Simulation summary

Ba₄AgSb₃O₁₂ (Im3̄m, cubic); r2SCAN; shortest Sb–O distance: 1.89 Å; shortest Ag–O distance: 2.29 Å; shortest Ba–O distance: 2.96 Å
Ni2CuAl (Fm-3m); r2SCAN; shortest Ni–Al distance: 2.45 Å; shortest Ni–Cu distance: 2.45 Å
Na₄Dy₃ErSe₈ (R3̄m, rhombohedral); r2SCAN+rVV10; CBM effective mass: 0.52 m_0
Pt₂AgAu (P4mm, tetragonal); r2SCAN; width of the photon-energy range with hyperbolic dispersion: 0.00 eV; absorptive part ε2 of the interband dielectric function averaged from 800 to 2500 nm: 44
ordered Ba₀.₅Sr₀.₅Ga (Amm2, orthorhombic); r2SCAN; average QTAIM atomic volume of Ba: 33.5 Å3; average QTAIM atomic volume of Sr: 24.9 Å3; average QTAIM atomic volume of Ga: 38.2 Å3
Sc₅TiRu₆ (Cmmm, orthorhombic); r2SCAN; DOS(EF): 0.71 per eV per atom
Ca6MgAl (I4/mmm); r2SCAN; R at λ = 450 nm: 49 %; R at λ = 550 nm: 59 %; R at λ = 633 nm: 72 %; R at λ = 650 nm: 73 %
Sc₄C₂SbS (P6̄m2, hexagonal); r2SCAN (remark: metallic, and in good metals electrons carry most of the heat); B/G: 1.50; longitudinal wave speed cL: 7.06 km/s; vt: 4.19 km/s; mean sound speed: 4.64 km/s; Debye temperature (ΘD): 540 K; κ_min: 1.3 W m⁻¹ K⁻¹
Ti₅Fe₆Al (Immm, orthorhombic); r2SCAN; real part of the dielectric function at 633 nm: 24; ε″(633 nm): 32
La2MnNi4Ge3 (P-4m2); r2SCAN; unsigned quadrupole coupling constant (QCC) of Mn: 32.7 MHz; max. NQR freq. (Mn): 9.81 MHz
CoCu (R3̄m, rhombohedral); r2SCAN; Co 3d projected DOS at the Fermi level (states/eV per Co atom): 0.56; Cu 3d projected DOS at the Fermi level (states/eV per Cu atom): 0.11
Mg₂NbPd₃ (P4/mmm, tetragonal); r2SCAN; calculated band-gap energy: 0.0 eV
Mg₃PdIn₃Ge₂ (P6̄2m, hexagonal); r2SCAN; reflectance dip wavelength: 530 nm; reflectivity at the dip: 59 %
GdRh₃B₂ (P6/mmm, hexagonal); r2SCAN; small-sphere absorption in water over the 400–700 nm range: 17 μm²/μm³; small-sphere absorption in water over the 700–1350 nm range: 4.5 μm²/μm³
TlSrO2Br (P21/m); r2SCAN+rVV10; E_above_hull: 75 meV/atom; atomization energy per atom: 4.04 eV per atom; density: 5.53 g/cm3; E_form (SOC): -1.732 eV per atom
Fr₂Te (Fm3̄m, cubic); r2SCAN+rVV10; ΔEf: -1.2 eV per atom